Calculated properties

formula  space group  system  functional  result
Y3Ge5  Fdd2  neutral Y vacancy, site 16b at 0.01 0.17 0.51, Y-rich  DFT (r2SCAN)  unrelaxed defect formation energy 3.83 eV
chalcopyrite magnesium silicon diphosphide  -  neutral V$_{\mathrm{Mg}}$, at the Mg-rich extreme  DFT (r2SCAN)  unrelaxed defect formation energy 4.49 eV; ΔM$_{net}$ 0.0 Bohr magnetons
Ag3PS4  Pmn21  neutral Ag vacancy, site 4b at 0.22 0.3 0.45, Ag-rich  DFT (r2SCAN)  unrelaxed defect formation energy 0.91 eV
Y$_8$SiTe$_3$Se$_3$  R$\bar{3}$m  neutral V$_{\mathrm{Se}}$, at the Se-rich extreme  r2SCAN+rVV10  unrelaxed defect formation energy 4.80 eV
α-gallia  R$\bar{3}$c  neutral V$_{\mathrm{O}}$, at the O-rich extreme  DFT (r2SCAN)  unrelaxed defect formation energy 5.64 eV; ΔM$_{net}$ 0.0 Bohr magnetons
CaCoSi  P4/nmm  neutral V$_{\mathrm{Co}}$, at the Co-rich extreme  r2SCAN+rVV10  unrelaxed defect formation energy 2.09 eV; ΔM$_{net}$ 0.0 Bohr magnetons
CdInPS  R3m  neutral V$_{\mathrm{Cd}}$, at the Cd-rich extreme  r2SCAN+rVV10  unrelaxed defect formation energy 3.86 eV
Nb$_5$Te$_4$  I4/m  neutral V$_{\mathrm{Te}}$, at the Te-rich extreme  DFT (r2SCAN)  unrelaxed defect formation energy 3.44 eV; ΔM$_{net}$ 0.0 Bohr magnetons